First-principles data

When chalcopyrite BeSiAs2 is calculated with RPA on RPBE's orbitals, for r2SCAN+rVV10's lowest face, the surface formation energy calculated within the random-phase approximation (RPA) is 1.19 J/m^2. We ran RPA on RPBE's orbitals, for r2SCAN's lowest face on Heusler Ni2TiGa (No. 225) and found that its surface formation energy calculated within the random-phase approximation (RPA) is 2.02 J/m^2. When CsCl-type IrAl is calculated with RPA on RPBE's orbitals, for r2SCAN's lowest face, the surface formation energy calculated within the random-phase approximation (RPA) is 2.20 J/m^2. When NdCo2B2 (No. 139) is calculated with RPA on RPBE's orbitals, for r2SCAN's lowest face, the surface formation energy calculated within the random-phase approximation (RPA) is 2.24 J/m^2. When CrB-type CaSi (Cmcm) is calculated with RPA on RPBE's orbitals, for r2SCAN's lowest face, the surface formation energy calculated within the random-phase approximation (RPA) is 0.67 J/m^2. When AuScO2 (No. 166) is calculated with RPA on RPBE's orbitals, for r2SCAN's lowest face, the surface formation energy calculated within the random-phase approximation (RPA) is 0.94 J/m^2. When Ba2TiO4 (I4/mmm) is calculated with RPA on RPBE's orbitals, for r2SCAN+rVV10's lowest face, the surface formation energy calculated within the random-phase approximation (RPA) is 0.50 J/m^2. When HfTiC2 (No. 166) is calculated with RPA on RPBE's orbitals, for r2SCAN's lowest face, the surface formation energy calculated within the random-phase approximation (RPA) is 2.03 J/m^2. We ran RPA on RPBE's orbitals, for r2SCAN's lowest face on HfAu (No. 129) and found that its surface formation energy calculated within the random-phase approximation (RPA) is 1.77 J/m^2. We ran RPA on RPBE's orbitals, for PBEsol's lowest face on Zr2C (No. 164) and found that its surface formation energy calculated within the random-phase approximation (RPA) is 1.74 J/m^2. We ran RPA on RPBE's orbitals, for r2SCAN's lowest face on ZrMo2Al4 (No. 139) and found that its surface formation energy calculated within the random-phase approximation (RPA) is 1.98 J/m^2. We ran RPA on RPBE's orbitals, for r2SCAN's lowest face on NiGaSn (No. 216) and found that its surface formation energy calculated within the random-phase approximation (RPA) is 1.27 J/m^2.